Calculated properties

crystal & space group & system & method & remark & result \\
\hline
a-InGaZnO (In:Ga:Zn = 1:4:1) & - & In atom (bonded to 6 O; 2.76 Å from the defect) at interstitial H (charge -1; as a hydroxyl; nearest metals Ga at 2.5 Å, Ga at 2.6 Å, In at 2.8 Å, Ga at 2.8 Å and Ga at 3.6 Å) & LAK on r²SCAN geometries & such values missed their lab check, which had only other elements; a learned potential made the glass; metals trap two of the electrons, and in HSE06 such forms are almost never as stable as charge +1; the sign means little, as η is near 1 & quadrupole coupling constant C_Q of ¹¹⁵In -156 MHz \\
conversion of adsorbed HCOOH to adsorbed CHOH plus adsorbed oxygen on Ru(10-15) covered beforehand by 1.2 DMPD per nm² & - & 1.69 nm² cell, dmpd: 2,4-dimethylpentadienyl & rev-vdW-DF2 & this method missed its lab check on clean surfaces' barriers; any barrier to entering the layer is left out & apparent activation barrier, referenced to the gas-phase reactant -0.42 eV \\
amorphous InGaO_x (In/Ga = 1/1) & - & Ga atom (bonded to 4 O; 3.66 Å from the defect) at interstitial H (charge +1; as a hydroxyl; nearest metals Ga at 2.3 Å, Ga at 2.4 Å, Ga at 2.7 Å, Ga at 2.8 Å and In at 2.9 Å) & HSE06 on r²SCAN geometries & such values missed their lab check; a learned potential made the glass; the sign means little, as η is near 1 & quadrupole interaction constant C_Q of the ⁷¹Ga nucleus -17.2 MHz \\
regular Si-N bond near the interface of nitrided SiO$_{2}$ on the polar faces of 4H-SiC & - & 1.2 Å into the 4H-SiC from interface 2, the C face, (000-1), of 4H-SiC against nitrided SiO2, total charge 0, reaction: Si-N + H2 → Si-H + H-N & r²SCAN & one path at one site in one model; only H's modes are counted; not checked against measurements & zero-point vibrational energy (ZPVE) correction to the forward barrier height, with H 0.039 eV; zero-point correction to the forward migration or reaction barrier for ²H 0.027 eV; ZPVE correction to the reverse reaction barrier with H -0.157 eV; ΔE$_{ZPE}$,rev (D) -0.111 eV; ZPE correction to the reaction energy (H) 0.195 eV; change in reaction energy due to zero-point energy, deuterated 0.138 eV \\
InAl3P4 & P-43m & Y on Al's site, an ordered alloy, with the pure elements as reservoirs & rev-vdW-DF2 with HSE06 band edges & not checked against measurements & formation energy ΔE$_{f}$ with the Fermi level at the center of the bandgap -0.03 eV; most stable charge state with the Fermi level at midgap 0.00 e \\
ordered AlSb$_{0.125}$As$_{0.875}$ & #216 & Ge-for-Sb substitution (Ge$_{\mathrm{Sb}}$), ordered alloy, chemical potentials referenced to the elemental phases & HSE & not checked against measurements & formation energy ΔE$_{f}$ with the Fermi level at the center of the bandgap 0.84 eV; most stable charge state with the Fermi level at midgap -1 e; formation energy at the VBM for charge state 0 1.33 eV; formation energy at the VBM for charge state -1 1.67 eV \\
the aqueous cleavage of the Si-N bond of SiF3-NHCH3 (a cluster model of SiCN) by HF with H3O⁺ & - & 3 further explicit waters, etchant at 1 mol/L, its parts already together, associative path & PBE0-D3(BJ)/SMD//B3LYP-D4 & this method missed its lab check; ωB97M-V's Si-N barriers are far below those from measured etch rates & effective activation Gibbs energy at 25 °C (maximum rise above the lowest preceding minimum, reactants included) 75.1 kJ/mol; log10 of the reaction rate per bond in 1/s from the Eyring equation at 25 °C with the preassociated etchant complex at 1 M -0.4 \\
wurtzite AlN & #186 & Y–B complex (Y$_{\mathrm{Al}}$–B$_{\mathrm{Al}}$), q = -1, point group Cs & RPBE at r²SCAN's lattice & - & d$_{min}$(B–N) at the defect 1.518 angstrom \\
V_N carrying 2 extra H atoms near the Al$_{2}$O$_{3}$/Al$_{0.25}$Ga$_{0.75}$N(0001) heterointerface & - & 1.5 Å deep in Al$_{0.25}$Ga$_{0.75}$N, interface 1, Ga-face (0001) Al$_{0.25}$Ga$_{0.75}$N/Al$_{2}$O$_{3}$ & TASK & one site in one model; one charge is only metastable; the same calculation in HSE06 missed its lab check & thermodynamic charge transition level ε(-1/-2) referenced to the Al$_{0.25}$Ga$_{0.75}$N valence band maximum 4.29 eV; thermodynamic charge transition level ε(-2/-3) referenced to the Al$_{0.25}$Ga$_{0.75}$N valence band maximum 4.38 eV \\
I41/amd TiO$_{2}$ (anatase) as a freestanding (101) slab 6 cation layers thick & - & 2×1 cell, bare, 2 Sm_Ti + 1 V_O per 39 Å² cell, dopants in the second cation layer & LDA on r²SCAN+rVV10 geometries & not checked against measurements & solution energy (taking up bixbyite Sm2O3 and giving off rutile TiO2) 0.795 eV per Sm; doping-induced shift of the dopant-side vacuum level relative to the far-side vacuum level -0.54 eV \\
O-site C with added H close to the a-HfO$_{2}$/a-InGaZn$_{4}$O$_{7}$ interface & - & 3.7 Å into the a-InGaZn$_{4}$O$_{7}$ from interface 1 & HSE & one site in one model; includes a wider rearrangement of the stack; an unsure charge correction; the passivant doesn't stay bonded at the defect; not checked against measurements & binding energy relative to interstitial H 5.8 Å into amorphous InGaZn$_{4}$O$_{7}$, bound positive, Fermi level at the amorphous InGaZn$_{4}$O$_{7}$ conduction band edge 1.02 eV \\
zinc-blende GaP & - & W-for-Ga substitution (W$_{\mathrm{Ga}}$), charge +1, spin 1, about Td symmetry, nucleus: Ga with 4 P at 2.36 to 2.37 Å, 7.71 Å from the atom with the most spin, mean of 12 alike & PBEsol on HSE06 geometries & - & local spin population from Voronoi analysis 0.002 electrons \\
Hf$_{0.25}$Zr$_{0.75}$O$_{2}$:La (6.25 cat%) in the monoclinic P21/c phase with compensating V_O on 1.56% of sites & - & relaxed lattice parameters and positions (zero stress), one Zr$_{23}$Hf$_{7}$La$_{2}$O$_{63}$ SQS, no configurational averaging & r²SCAN+rVV10 & - & CN_eff(La) 6.2; average first-shell bond length of La 2.364 angstrom; CN_eff(Zr) 6.6; average first-shell bond length of Zr 2.142 angstrom; CN_eff(Hf) 6.7; average first-shell bond length of Hf 2.130 angstrom \\
RuSi (ruthenium silicide) & #221 & compressive loading in the [100] direction, uniaxial stress state & r²SCAN & past the first instability in r2SCAN & lateral strain ε$_{lat}$ parallel to [010] at 12% axial shortening 3.3 %; lateral strain ε$_{lat}$ parallel to [010] at 14% axial shortening 4.1 %; lateral strain ε$_{lat}$ parallel to [010] at 16% axial shortening 5.9 %; lateral strain ε$_{lat}$ parallel to [010] at 17% axial shortening 7.1 %; lateral strain ε$_{lat}$ parallel to [010] at 18% axial shortening 8.4 % \\
one excess Nb atom in hydrogenated a-SiN at 20 at.% H & - & charge state 0, averaged over the lowest-energy site in each cell & r²SCAN+rVV10 on r²SCAN geometries & not checked against measurements; the glass is a bond-switching model & solution energy relative to bulk Nb 0.96 eV; solution energy with a gas-phase Nb atom as reference -5.80 eV \\
the fifth transition state in the aqueous cleavage of the Si-N bond of Si(CH3)(NH2)2-NHSiH3 (a cluster model of SiCN) by water (helped by NH3) & - & 3 further explicit waters, etchant at 1 mol/L, associative path; at this point: Si-N breaks & B3LYP-D4/C-PCM & - & interatomic distance r(Si-N) for the bond to the departing group 2.395 angstrom; abs(ν$_{imag}$) 92 cm^-1 \\